First-principles data

ωB97M-V//ωB97X-D3(BJ) gives the gas-phase dissociative electron attachment e⁻ + SiCl2(NMe2) → SiCl2 + NMe2⁻ (remark: not checked against measurements) a thermochemical threshold at 0 K of 1.64 eV. PBE0-D3(BJ)//ωB97X-D3(BJ) predicts that the removal of SiH3 from gaseous Y(SiH3)3 to leave Y(SiH3)2 (remark: not checked against measurements) has a bond strength (BDE, 0 K) of 2.37 eV. transition-state theory on r2SCAN+rVV10 gives the reaction Si-C + NH3 → Si-NH2 + H-C of one molecule with one Si-C bond in OSG (SiCOH) with a Si-CH2-Si to Si-O-Si ratio of 1:3 (Si32C16O48H32 cell) (at one 1.87 Å bond picked as typical, with the attacked Si bonded to 2 O and 2 C, and the leaving C to 2 H and 2 Si at angles of 108°, 108° and 120° to the bond) (remark: not checked against measurements; the glass is a bond-switching model; may be several orders of magnitude too high; no tunnelling or back reaction) a lg k at 25 °C (rate constant k in s⁻¹, reactant molecule already beside the bond) of -29.9 and a log10 of the number of reactions per bond per second at 25 °C when equilibrated with the gas at 1 bar of -33.5. r2SCAN+rVV10 on rescaled rev-vdW-DF2 geometries gives subsurface interstitial O under the ferromagnetic Co(0001) surface (2.1 O atoms/nm², most stable site 2.15 to 4.3 Å deep) (remark: the same calculation in rev-vdW-DF2 missed its lab check on pure metals) an absorption energy (O referenced to gas-phase H2O − H2, negative = exothermic) of 2.09 eV and an energy relative to adsorbed O of 2.46 eV. r2SCAN predicts that a Ga vacancy with added H near the interface of amorphous SiO2 on amorphous InGaZnO4 (2.6 Å into the amorphous InGaZnO4 from interface 1) (remark: one site in one model; includes a wider rearrangement of the stack; not checked against measurements) has a dissociation energy for release of a free H atom, defect charge q = +1 in both initial and final states of 5.27 eV, a dissociation energy for release of a free H atom, defect charge q = -1 in both initial and final states of 4.42 eV, a dissociation energy for release of a free H atom, defect charge q = -2 in both initial and final states of 4.83 eV, an E_bind of H (isolated-atom reference, positive = stable against loss of the atom), EF at mid-gap of amorphous InGaZnO4 of 4.75 eV and a binding energy Eb referenced to an isolated H atom, positive for a bound state, for the Fermi level at the conduction band minimum of amorphous InGaZnO4 of 3.99 eV. a collision-limit estimate on r2SCAN-D4//PBE0-D3(BJ) predicts that the gas-phase reaction TaF5(CO) → TaF5 + CO (remark: not checked against measurements; at the collision or kT/h limit) has a maximum possible log10 k∞ at 200 °C, k∞ in s⁻¹ of 13.0. ωB97X-D3(BJ) gives gaseous Te(SH)2⁺ (doublet, cation of: bis(sulfanyl)tellurium) a distance from the tellurium centre to a ligand sulfur atom of 2.316 Å and a bond angle ∠(S–Te–S) of 93 degrees. r2SCAN gives the H–vacancy complex (H_i–V_Zr) in ordered Hf0.5Zr0.5O2 in Pc (polar orthorhombic phase, Hf and Zr in alternate (001) planes, charge -1) a q_Bader(O) for one atom 1.6 Å from the defect center of -1.35 e, a q_Bader(O) for one atom 1.9 Å from the defect center of -0.64 e, a q_Bader(O) for one atom 2.0 Å from the defect center of -1.28 e, a q_Bader(O) for one atom 2.3 Å from the defect center of -1.28 e, a q_Bader(O) for one atom 2.4 Å from the defect center of -0.77 e and a q_Bader(O) for one atom 2.8 Å from the defect center of -1.32 e. r2SCAN predicts that a Si dangling bond (backed by three N) near the interface of Si3N4 on the polar faces of GaN (1.0 Å into the amorphous Si3N4 from interface 2, the N face, (000-1), of GaN against Si3N4, total charge 0, reaction: Si-H + H2O → Si-OH + H2) (remark: one path at one site in one model; not checked against measurements) has a forward energy barrier of 1.83 eV, a reverse reaction barrier of 1.51 eV and a ΔE = E_final − E_initial of 0.32 eV. transition-state theory on rev-vdW-DF2//r2SCAN+rVV10 gives the reaction Hf(NEtMe)4 → Hf(NEtMe)3* + NEtMe* (Hf(NEtMe)4 = tetrakis(ethylmethylamido)hafnium) on clean Ru(0001) (1.01 nm² cell, gas at 10 Pa) (remark: this method missed its lab check on sticking probabilities; crowded by its periodic images; with estimated vibrations) a log10(k/s⁻¹) from the adsorbed state at 250 °C of 6.2. PBEsol ΔSCF on r2SCAN+rVV10 geometries predicts that an F atom (bonded to Ti; accepting 2 H bonds from O; one of 2 alike) of intact adsorbed TiF4 on hydroxylated (0001) surface of α-Al2O3 with a bridging OH density of 15.3 nm⁻² (coverage 0.73 per nm²) (remark: not checked against measurements) has a F 1s XPS chemical shift referenced to the F atom bonded to Ti in the free TiF4 molecule of -3.72 eV. r2SCAN predicts that an In atom (bonded to 6 O; 3.00 Å from the defect) at interstitial H (charge +1; as a hydroxyl; nearest metals Zn at 2.5 Å, Zn at 2.5 Å, In at 2.7 Å, Zn at 2.7 Å and In at 3.0 Å) in In-Ga-Zn oxide (amorphous, 2:1:3 metal atomic ratio) (remark: not checked against measurements; a learned potential made the glass; without the cell's charged background, about 0.2 eV higher per unit of positive charge; with the core hole its sign may differ) has an In 1s XPS binding energy shift (initial-state approximation) referenced to the mean of all In sites in the defect-free film of 0.35 eV and an initial-state contribution to the In 1s binding energy shift, referenced to the same atom with no defect present of -0.08 eV. B2GP-PLYP-D3(BJ)//ωB97X-D3(BJ) gives the gas-phase dissociative ionization e⁻ + SnEt3Cl → SnEt3 + Cl⁺ + 2 e⁻ (remark: not checked against measurements) a thermochemical threshold at 0 K of 17.16 eV. rev-vdW-DF2 on r2SCAN+rVV10 geometries predicts that single Mo adatom on free-standing pristine graphene (remark: not checked against measurements; assumes that the spin changes freely) has a trans-sheet penetration energy barrier measured from the as-landed position of 6.35 eV. LDA gives wurtzite Al0.75Sc0.25N with Ga on 25% of the cation sites (stress-free, one quasi-random Al24Sc12Ga12N48 cell) a piezoelectrically stiffened longitudinal sound velocity along the c axis of 8.37 km s⁻¹. r2SCAN predicts that a C dangling bond (backed by three Si) near the interface of SiO2 on the polar faces of 4H-SiC (0.8 Å into the 4H-SiC from interface 2, the C face, (000-1), of 4H-SiC against SiO2, total charge 0, reaction: among the atoms of C• + HCl, a step that breaks Cl-H and forms Si-Cl and O-H) (remark: one path at one site in one model; not checked against measurements) has an IS energy referenced to the separated reactants, neutral dangling bond and gas-phase HCl of 0.14 eV, a final-state energy relative to the isolated neutral dangling bond and gas-phase HCl of 1.43 eV and an energy of the separated products relative to the separated reactants of 2.89 eV. ωB97M-V//PBE0-D3(BJ) predicts that the gas-phase reaction GeBr4 + H2O → GeBr3(OH) + HBr (remark: not checked against measurements) has a reaction enthalpy change, ΔH_rxn (298 K) of 35.1 kJ mol⁻¹, a ΔG_rxn at 298 K and 1 bar of 28 kJ mol⁻¹, a ΔG_rxn at 500 K and 1 bar of 22 kJ mol⁻¹ and a ΔG_rxn at 700 K and 1 bar of 16 kJ mol⁻¹. r2SCAN with a full core hole predicts that an O atom (neighbours Zn at 1.95 Å (which has 4 O), Zn at 1.97 Å (4 O), In at 2.03 Å (6 O)) in amorphous In-Ga-Zn oxide (In:Ga:Zn = 1:3:6) (defect-free, quenched sample 4, 1 eV broadening, energy scale calibrated to ZnO's measured peak) (remark: not checked against measurements; a learned potential made the glass) has a maximum cross-section σ_max of the 1st of 4 O K-edge absorption peaks of 0.88 Mb, an O K-edge absorption cross section at the 2nd of 4 peaks of 0.71 Mb, a maximum cross-section of the 3rd of 4 peaks in the O K-edge absorption spectrum of 0.64 Mb and a σ_peak (O K-edge, peak 4 of 4) of 0.47 Mb. rev-vdW-DF2 predicts that AlHF2/W(110) (remark: this method missed its lab check on binding energies) has a harmonic ΔG_ads at 200 °C, 10 Pa of -1.22 eV, a harmonic ΔG_ads at 300 °C, 10 Pa of -0.96 eV and a harmonic ΔG_ads at 400 °C, 10 Pa of -0.71 eV. PBE0-D3(BJ) predicts that the gas-phase reaction SeMe(iPr) → SeMe + iPr has a R(Se-C_LG) in the reactant, LG = leaving group of 1.964 Å, a total bond order to the leaving ligand (Wiberg-Mayer analysis) of 0.96, a relaxed force constant of the bond that breaks of 233 N/m, a Bader fragment charge of the leaving ligand before dissociation of -0.04 e and a non-ZPE-corrected dissociation energy to fragments in their unrelaxed geometries of 296 kJ mol⁻¹. r2SCAN predicts that the Cl_O defect in a-In-Ga-Zn-O with a cation ratio of In:Ga:Zn = 2:1:2 (Fermi level at the conduction band minimum, against ½Cl2 and ½O2) (remark: a learned potential made the glass; not checked against measurements; some of its traps are shallow in r2SCAN, and may ionise in a larger cell) has a root-mean-square deviation of the formation energy from its site average, charge -1 of 1.47 eV. r2SCAN+rVV10 predicts that an antiparallel bilayer of ZrSe2 on GaSe with its upper layer shifted 7/12 of the cell's long diagonal from AbbA AcB stacking (sites lettered from the bottom, anions in capitals, strained to a common lattice, AbbA BaC is at 1/3) (remark: not checked against measurements) has a relative stacking energy (AbbA BaC set to zero) of -4.32 meV per unit cell, a van der Waals gap (distance between facing atomic planes) of 3.225 Å and a Δφ (electrostatic potential in vacuum, above minus below) of -88.2 mV. HSE06 gives interstitial C in gamma-InSe in R3m a nearest-neighbor C-Se distance (charge state 0) of 1.98 Å. r2SCAN gives the O–B complex (O_N–B_Si) in sinoite (disilicon dinitride oxide) (charge 0) (remark: such values missed their lab check; the frozen core may make Si's shifts 10 to 20% too large) an initial-state Si 2p core-level binding energy shift relative to the pristine crystal for an atom 3.5 Å from the defect center (higher value of 2 inequivalent site types at that distance) of 0.13 eV. rev-vdW-DF2 predicts that cyclo[C(CHCH2)CHCHCHCH]_ad + O_ad → cyclo[C(CHCH)CHCHCHCH]_ad + OH_ad on the (211) surface of Rh (remark: not checked against measurements) has a ΔE of reaction with adsorbates at infinite separation of 0.13 eV. optB88-vdW//rev-vdW-DF2 gives SiHCl* → SiCl* + H* on Cu(111) (remark: not checked against measurements) a ΔE of reaction with adsorbates at infinite separation of -0.05 eV. r2SCAN+rVV10 predicts that a Gd-for-Mo substitution (Gd_Mo) in molybdenite (molybdenum disulphide) in P63/mmc has a Bader charge on Gd for defect charge state q = 0 of 1.62 e, a Bader charge on Gd for defect charge state q = -2 of 1.57 e and a Bader charge on Gd for defect charge state q = -3 of 1.55 e. RPBE//rev-vdW-DF2 predicts that the reaction CH3NCH2* → CH3NCH* + H* on Al-terminated θ-CuAl2(001) (remark: not checked against measurements) has a ΔE of reaction with adsorbates at infinite separation of 0.66 eV. PBEsol (partly with r2SCAN force constants) + T-matrix and Boltzmann transport gives a Mg-for-B substitution (Mg_B) in c-boron arsenide (charge -1, no free-carrier scattering, 1e20 defects/cm³) (remark: the same calculation in r2SCAN missed its lab check on dopants that give free carriers) a lattice thermal conductivity (LTC) at T = 200 K of 169 W m-1 K-1, a lattice thermal conductivity (LTC) at T = 400 K of 106 W m-1 K-1 and a lattice thermal conductivity (LTC) at T = 600 K of 83.9 W m-1 K-1. ωB97M-V//ωB97X-D3(BJ) predicts that the gas-phase dissociation HfMeCl2 → HfMeCl + Cl (remark: not checked against measurements) has a bond strength (BDE, 0 K) of 5.22 eV. HSE06 gives an O vacancy in amorphous Ga2O3 (mean over 26 sites with 3 Ga around the O site) (remark: a learned potential made the glass; not checked against measurements; the RPA puts such levels lower in energy) a charge-state transition level (0/2+) under the CBM of 0.59 eV and a depth of the ε(+2/0) transition level below the CBM, after any downhill hop at each charge of 0.34 eV. ωB97X-D3(BJ) gives gaseous CrBr2⁻ (sextet, anion of: chromium dibromide) a Hirshfeld atomic charge of Cr of 0.03 e, a Hirshfeld charge on each Br atom of -0.51 e, a Hirshfeld spin population ρ_spin(Cr) of 4.79 and a Hirshfeld spin on each Br of 0.10.